First-principles data

vdW-DF-C09 run on La6InPbGe in P-6 (remark: doubtful: it includes the strain energy of another functional's geometry) finished: ΔH_mix relative to La6InGe2 (P-62m) and La6InPb2 (P-62m) = 2.665 meV/atom